Simulation summary

| formula | case | theory | remark | result |
|---|---|---|---|---|
| wurtzite CdS (P6₃mc) in which 2.78% of the S sites hold Cl, a dopant density of 5.5×10²⁰ cm⁻³ | regular array of uncharged dopant atoms, r2SCAN+rVV10-optimized cell of the undoped host, spin-orbit effects omitted | r2SCAN | not checked against measurements | EF − E_CBM of the pure host at equal electron concentration with a homogeneous compensating background charge 0.950 eV |
| AlP:Te (F-43m, [Te] = 1.5×10²¹ cm⁻³, 6.25% of the P sublattice) | periodic charge-neutral doping, pristine r2SCAN lattice constants, SOC not included | r2SCAN | not checked against measurements | EF − E_CBM of the pure host at equal electron concentration with a homogeneous compensating background charge 0.521 eV |
| GaN (P63mc) at a doping level of 1.2×10²¹ cm⁻³ (2.78% substitution of Ga by Zr) | periodic charge-neutral doping, pristine r2SCAN lattice constants, SOC not included | r2SCAN | not checked against measurements | EF − E_CBM of the pure host at equal electron concentration with a homogeneous compensating background charge 1.343 eV |
| GaAlAs2 (space group P-4m2) in which Te replaces 3.12% of the As atoms (6.8×10²⁰ cm⁻³) | neutral dopants arranged periodically in an ordered alloy, fixed undoped r2SCAN cell, without spin-orbit interaction | TASK on r2SCAN geometries | not checked against measurements; the sampled k-points may miss some valleys | EF − E_CBM of the pure host at equal electron concentration with a homogeneous compensating background charge 0.459 eV |
| chlorine-doped rutile GeO2 (P42/mnm), 2.08% O-site substitution, 1.5×10²¹ cm⁻³ | periodic charge-neutral doping, pristine r2SCAN lattice constants, SOC not included | HSE06 on r2SCAN geometries | not checked against measurements | EF − E_CBM of the pure host at equal electron concentration with a homogeneous compensating background charge 1.353 eV |
| wurtzite CdSe (P6₃mc) in which 2.78% of the Cd sites hold Al, a dopant density of 4.9×10²⁰ cm⁻³ | regular array of uncharged dopant atoms, r2SCAN+rVV10-optimized cell of the undoped host, spin-orbit effects omitted | TASK on r2SCAN geometries | not checked against measurements | rigid-band Fermi level above the CBM of the pristine host at the same electron density 0.955 eV; DOS(EF) of the pristine host under equivalent rigid-band electron doping 1.1e+21 per eV per cm³ |
| ZnSe (F-43m) with Br on 1.56% of the Se sites (3.4×10²⁰ cm⁻³) | periodic array of neutral dopants, at the undoped r2SCAN lattice, no spin-orbit coupling | TASK on r2SCAN geometries | not checked against measurements | Fermi energy measured from the bottom of the conduction band 0.758 eV |
| AlAs:Si (F-43m, [Si] = 1.4×10²¹ cm⁻³, 6.25% of the Al sublattice) | periodic charge-neutral doping, pristine r2SCAN lattice constants, SOC not included | LAK on r2SCAN geometries | not checked against measurements; the Fermi level is uncertain | Fermi energy measured from the bottom of the conduction band 0.353 eV |
| MgZnO2 (Pmc21) with Nb on 6.25% of the Zn sites (1.3×10²¹ cm⁻³) | ordered alloy, periodic array of neutral dopants, at the undoped r2SCAN lattice, no spin-orbit coupling | TASK on r2SCAN geometries | not checked against measurements | Fermi energy measured from the bottom of the conduction band 0.957 eV |
| AlAs (F-43m) with Si on 1.56% of the Al sites (3.4×10²⁰ cm⁻³) | periodic array of neutral dopants, at the undoped r2SCAN lattice, no spin-orbit coupling | r2SCAN | not checked against measurements | rigid-band Fermi level above the CBM of the pristine host at the same electron density 0.218 eV; DOS(EF) of the pristine host under equivalent rigid-band electron doping 2.6e+21 per eV per cm³ |
| InGaZnO4 (R3m) doped with germanium to 4.9×10²⁰ atoms/cm³ (4% of the gallium sites) | crystalline, separate Ga and Zn layers, periodic dopants (q = 0), undoped r2SCAN cell, w/o SOC | LAK on r2SCAN geometries | not checked against measurements | Fermi energy measured from the bottom of the conduction band 0.763 eV |
| V-doped ZnO (P63mc, 1.39% of Zn sites substituted, 5.9×10²⁰ cm⁻³) | periodic charge-neutral doping, pristine r2SCAN lattice constants, SOC not included | r2SCAN | not checked against measurements | rigid-band Fermi level above the CBM of the pristine host at the same electron density 0.869 eV; DOS(EF) of the pristine host under equivalent rigid-band electron doping 1.4e+21 per eV per cm³ |
| GaSb:Te (F-43m, [Te] = 1.1×10²¹ cm⁻³, 6.25% of the Sb sublattice) | regular array of uncharged dopant atoms, r2SCAN+rVV10-optimized cell of the undoped host, spin-orbit effects omitted | r2SCAN | not checked against measurements; the sampled k-points may miss some valleys | Fermi energy measured from the bottom of the conduction band 0.684 eV |
| rutile GeO2 (P42/mnm) with F on 2.08% of the O sites (1.5×10²¹ cm⁻³) | periodic array of neutral dopants, at the undoped r2SCAN lattice, no spin-orbit coupling | HSE06 on r2SCAN geometries | not checked against measurements | Fermi energy measured from the bottom of the conduction band 1.323 eV |
| Cl-doped γ-InSe (space group R3m), 3.12% Cl on the Se sublattice, 5.3×10²⁰ cm⁻³ | bulk layered solid, neutral supercell doping, In-bonded site (3 neighbors) in the +z half of its layer, frozen undoped r2SCAN+rVV10 lattice, scalar-relativistic (no SOC) | LAK on r2SCAN+rVV10 geometries | not checked against measurements | rigid-band Fermi level above the CBM of the pristine host at the same electron density 0.649 eV; DOS(EF) of the pristine host under equivalent rigid-band electron doping 5.2e+21 per eV per cm³ |
| cubic SrTiO3 (Pm-3m) with Ta on 12.5% of the Ti sites (2.1×10²¹ cm⁻³) | periodic array of neutral dopants, at the undoped r2SCAN lattice, no spin-orbit coupling | HSE06 on r2SCAN geometries | not checked against measurements; forms that distort the whole host were lower | rigid-band Fermi level above the CBM of the pristine host at the same electron density 0.242 eV; DOS(EF) of the pristine host under equivalent rigid-band electron doping 1.5e+22 per eV per cm³ |
| InGaZnO4 (R3m) with Tl on 11.1% of the Zn sites (1.4×10²¹ cm⁻³) | crystal with Ga and Zn in separate layers, periodic array of neutral dopants, at the undoped r2SCAN lattice, no spin-orbit coupling | HSE06 on r2SCAN geometries | not checked against measurements | EF − E_CBM of the pure host at equal electron concentration with a homogeneous compensating background charge 1.374 eV |
| MgZnO2:Si (Pmc2₁, No. 26) with Si substituting for 3.12% of the Mg (6.6×10²⁰ cm⁻³) | neutral dopants arranged periodically in an ordered alloy, fixed undoped r2SCAN cell, without spin-orbit interaction | r2SCAN | not checked against measurements | rigid-band Fermi level above the CBM of the pristine host at the same electron density 1.096 eV; DOS(EF) of the pristine host under equivalent rigid-band electron doping 2.3e+21 per eV per cm³ |
| SnO2 (P42/mnm) with I on 1.04% of the O sites (5.7×10²⁰ cm⁻³) | periodic array of neutral dopants, at the undoped r2SCAN lattice, site symmetry m, no spin-orbit coupling | LAK on r2SCAN geometries | not checked against measurements; another form is close in energy, and other methods may prefer it | rigid-band Fermi level above the CBM of the pristine host at the same electron density 0.861 eV; DOS(EF) of the pristine host under equivalent rigid-band electron doping 1.2e+21 per eV per cm³ |
| iodine-doped R3m InGaZnO4 with a dopant concentration of 1.4×10²¹ cm⁻³ (2.78% of the oxygen sites) | Ga and Zn in separate layers, periodic neutral dopants, site beside 1 Ga and 3 Zn, undoped r2SCAN lattice, no SOC | LAK on r2SCAN geometries | not checked against measurements | rigid-band Fermi level above the CBM of the pristine host at the same electron density 1.309 eV; DOS(EF) of the pristine host under equivalent rigid-band electron doping 2.1e+21 per eV per cm³ |
| InSb (F-43m) at a substitutional Si doping level of 2.3×10²⁰ cm⁻³ (In-site dopant fraction x = 1.56%) | regular array of uncharged dopant atoms, r2SCAN+rVV10-optimized cell of the undoped host, spin-orbit effects omitted | LAK on r2SCAN geometries | not checked against measurements | rigid-band Fermi level above the CBM of the pristine host at the same electron density 0.763 eV; DOS(EF) of the pristine host under equivalent rigid-band electron doping 1.9e+21 per eV per cm³ |
| cubic BN (F-43m) with O on 3.12% of the N sites (2.7×10²¹ cm⁻³) | periodic array of neutral dopants, at the undoped r2SCAN lattice, no spin-orbit coupling | HSE06 on r2SCAN geometries | not checked against measurements | EF − E_CBM of the pure host at equal electron concentration with a homogeneous compensating background charge 0.790 eV |
| GaAlAs2 (P-4m2) with S on 1.56% of the As sites (3.4×10²⁰ cm⁻³) | ordered alloy, periodic array of neutral dopants, at the undoped r2SCAN lattice, no spin-orbit coupling | TASK on r2SCAN geometries | not checked against measurements; the sampled k-points may miss some valleys | EF − E_CBM of the pure host at equal electron concentration with a homogeneous compensating background charge 0.367 eV |
| ZnO (P63mc) at a doping level of 2.6×10²¹ cm⁻³ (6.25% substitution of Zn by Bi) | periodic charge-neutral doping, pristine r2SCAN lattice constants, SOC not included | HSE06 on r2SCAN geometries | not checked against measurements | rigid-band Fermi level above the CBM of the pristine host at the same electron density 1.760 eV; DOS(EF) of the pristine host under equivalent rigid-band electron doping 3.1e+21 per eV per cm³ |
| S-substituted 3C-SiC (F-43m, 1.56% of the Si sublattice, dopant concentration 7.6×10²⁰ cm⁻³) | ordered doping, neutral -43m-symmetry centers, lattice parameters constrained to undoped r2SCAN values, excluding spin-orbit coupling | r2SCAN | not checked against measurements; another form is close in energy, and other methods may prefer it | Fermi energy measured from the bottom of the conduction band 0.576 eV |
| Ia-3 In2O3 containing 1.9×10²¹ Ce atoms/cm³ in place of 6.25% of the In atoms | ordered array of neutral impurities, 6 nearest-neighbor O, pure host's r2SCAN lattice, local symmetry 2, spin-orbit coupling neglected | LAK on r2SCAN geometries | not checked against measurements; another form is close in energy, and other methods may prefer it; dopant states pin the Fermi level, so the carrier count is an estimate | Fermi energy measured from the bottom of the conduction band 0.857 eV |
| GaP (F-43m) at a substitutional Se doping level of 7.7×10²⁰ cm⁻³ (P-site dopant fraction x = 3.12%) | periodic charge-neutral doping, pristine r2SCAN lattice constants, SOC not included | HSE06 on r2SCAN geometries | not checked against measurements; the sampled k-points may miss some valleys | Fermi energy measured from the bottom of the conduction band 0.244 eV |
| GaP (F-43m) at a substitutional S doping level of 7.7×10²⁰ cm⁻³ (P-site dopant fraction x = 3.12%) | periodic charge-neutral doping, pristine r2SCAN lattice constants, SOC not included | HSE06 on r2SCAN geometries | not checked against measurements; the sampled k-points may miss some valleys | EF − E_CBM of the pure host at equal electron concentration with a homogeneous compensating background charge 0.232 eV |
| germanium-doped cubic BN (space group F-43m), 3.12% B-site substitution, 2.7×10²¹ cm⁻³ | periodic charge-neutral doping, pristine r2SCAN lattice constants, SOC not included | TASK on r2SCAN geometries | not checked against measurements | Fermi energy measured from the bottom of the conduction band 0.781 eV |
| bromine-doped R3m InGaZnO4 with a dopant concentration of 1.4×10²¹ cm⁻³ (2.78% of the oxygen sites) | Ga and Zn in separate layers, periodic neutral dopants, site beside 1 Ga and 3 Zn, undoped r2SCAN lattice, site symmetry m, no SOC | TASK on r2SCAN geometries | not checked against measurements | EF − E_CBM of the pure host at equal electron concentration with a homogeneous compensating background charge 1.262 eV |
| F_O-doped α-Ga2O3 (R-3c) at 2.08% O-site occupancy (1.3×10^21 cm^-3) | periodic charge-neutral doping, pristine r2SCAN lattice constants, SOC not included | LAK on r2SCAN geometries | not checked against measurements | Fermi energy measured from the bottom of the conduction band 1.250 eV |
| heavily sulfur-doped GaAlAs2 (P-4m2) with 6.25% arsenic-site substitution (1.4×10²¹ cm⁻³) | neutral dopants arranged periodically in an ordered alloy, fixed undoped r2SCAN cell, without spin-orbit interaction | LAK on r2SCAN geometries | not checked against measurements; the sampled k-points may miss some valleys | Fermi energy measured from the bottom of the conduction band 0.467 eV |